| Compound | Symmetry | System | Theory | Remark | D(E) averaged from about 0.2 eV below to about 0.2 eV above E_F [states/eV per atom] |
|---|---|---|---|---|---|
| (010) BaSbAs surface | P2_1/m, monoclinic | 10.7 Å thick film | r²SCAN | doubtful | 0.487 |
| (110) Mo2V surface | Cmcm, orthorhombic | 12.0 Å thick film | GGA-PBEsol | - | 0.894 |